[r2SCAN+SOC] Lu2Cu2In (101) (space group P4/mbm), d_slab = 9.8 Å: work function = 3.32 eV
[r²SCAN] Ag2Cr2SiS6 (space group C2/m), Br_S defect (3-fold site), substituted fraction x = 1/18 (remark: not the ground state): lattice constant a = 6.048 Å, lattice constant b = 10.39 Å, lattice constant c = 7.186 Å, mean distance from the doped site to its 3 nearest neighbours = 2.713 Å, change in volume per atom = 0.590 %
[r²SCAN] Pt4Pd5Ge4 (space group P-1), neutral V_Ge defect, 26-atom supercell: density of states within about 0.4 eV of the Fermi level = 0.408 states/eV per atom
[LDA] Sc6GeSe2S3 (space group C2/m), (010) surface, 11.2 Å film: density of states within about 0.2 eV of the Fermi level = 0.583 states/eV per atom
[HSEsol] MgPdGa (100) (space group Pnma), d_slab = 8.7 Å: theoretical band gap = 0.00 eV
[HISS+SOC] Ta4NbC4 (001) (space group I4/m), d_slab = 8.9 Å: work function = 3.68 eV
[mBEEF] Ni5GeSi (space group P4/mmm), Sn_Ge defect, substituted fraction x = 1/4: density of states within about 0.4 eV of the Fermi level = 0.443 states/eV per atom
[r²SCAN] LuAlH5F (space group I4mm): mean electron effective mass = 0.70 m_e